formula  space group  case  theory  remark  result
orthorhombic Ba2TiSnO6  Amm2, No. 38  +2.4% uniaxial strain along [100], other dimensions held  optB88-vdW  -  energy relative to the unstrained cell 5.990 meV/atom; uniaxial stress, positive in tension 5.429 GPa
trigonal Sn2HfS6  P-3m1, No. 164  -1% biaxial strain in the (0001) plane  GLLB-SC  -  hole mass (harmonic mean over directions) 0.452 m_e
orthorhombic Ba3ZrTi2O9  Cmmm, No. 65  -  PBE  doubtful  hole mass (harmonic mean over directions) 1.315 m_e
hcp La  P63/mmc  +1.6% biaxial strain in the (0001) plane, other dimensions held  PBEsol  -  mean distance to the nearest neighbour 3.664 Å; shortest distance from La to its first shell of neighbours 3.664 Å; longest distance from La to its first shell of neighbours 3.725 Å